Calculated properties

crystal & symmetry & system & method & VBM depth below vacuum [eV] \\
\hline
cubic BAs & F-43m & (110) surface, 11.8 Å film & PBE+D3(BJ) & 5.05 \\